DFT results

Sb in place of one Cu atom in the top plane of the Cu(111) surface
functional: rev-vdW-DF2
signed vertical distance of Sb above the clean slab's top atoms: 0.80 Å
distance of Sb from the ideal lattice position: 0.80 Å
distance from the antimony atom to its nearest copper neighbor: 2.69 Å
Sb Bader charge: 0.04 e
maximum displacement of the host atoms: 0.04 Å

substitutional Sb at a lattice site 0.8 Å below the stepped Ru(101̄5) surface
functional: rev-vdW-DF2
signed vertical distance of Sb above the clean slab's top atoms: -0.17 Å
distance of Sb from the ideal lattice position: 0.66 Å
distance from the antimony atom to its nearest ruthenium neighbor: 2.75 Å
Sb Bader charge: 0.25 e
maximum displacement of the host atoms: 0.07 Å

NiSi₂(111) slab with one Sb atom substituted at the Ni site 0.7 Å below its Si-terminated surface, Sb displaced from the lattice site after relaxation
functional: rev-vdW-DF2
signed vertical distance of Sb above the clean slab's top atoms: 1.66 Å
distance of Sb from the ideal lattice position: 2.37 Å
distance from the antimony atom to its nearest silicon neighbor: 2.70 Å
Sb Bader charge: 0.07 e
maximum displacement of the host atoms: 0.12 Å

Sb_Al in NiAl(110) (Al/Ni-terminated, site depth 4.2 Å)
functional: rev-vdW-DF2
signed vertical distance of Sb above the clean slab's top atoms: -4.13 Å
distance of Sb from the ideal lattice position: 0.04 Å
distance from the antimony atom to its nearest nickel neighbor: 2.56 Å
distance from the antimony atom to its nearest aluminum neighbor: 2.94 Å
Sb Bader charge: -0.07 e
maximum displacement of the host atoms: 0.12 Å

Si-terminated tetragonal MoSi₂(112) surface with one Si atom at 0.5 Å depth replaced by Sb
functional: rev-vdW-DF2
signed vertical distance of Sb above the clean slab's top atoms: 0.01 Å
distance of Sb from the ideal lattice position: 0.48 Å
distance from the antimony atom to its nearest silicon neighbor: 2.81 Å
distance from the antimony atom to its nearest molybdenum neighbor: 2.83 Å
Sb Bader charge: -0.07 e
maximum displacement of the host atoms: 0.56 Å

Sb in place of one Mo atom in the top plane of the stepped Mo(321) surface
functional: rev-vdW-DF2
signed vertical distance of Sb above the clean slab's top atoms: 0.47 Å
distance of Sb from the ideal lattice position: 0.49 Å
distance from the antimony atom to its nearest molybdenum neighbor: 2.78 Å
Sb Bader charge: -0.42 e
maximum displacement of the host atoms: 0.13 Å

Sb_Al in RhAl(110) (Al/Rh-terminated, site depth 4.3 Å)
functional: rev-vdW-DF2
signed vertical distance of Sb above the clean slab's top atoms: -4.27 Å
distance of Sb from the ideal lattice position: 0.04 Å
distance from the antimony atom to its nearest rhodium neighbor: 2.58 Å
distance from the antimony atom to its nearest aluminum neighbor: 3.05 Å
Sb Bader charge: 0.61 e
maximum displacement of the host atoms: 0.12 Å

Sb in place of one Al atom 4.4 Å below the Al/Ir-terminated IrAl(110) surface
functional: rev-vdW-DF2
signed vertical distance of Sb above the clean slab's top atoms: -4.33 Å
distance of Sb from the ideal lattice position: 0.06 Å
distance from the antimony atom to its nearest iridium neighbor: 2.60 Å
distance from the antimony atom to its nearest aluminum neighbor: 3.04 Å
Sb Bader charge: 0.91 e
maximum displacement of the host atoms: 0.15 Å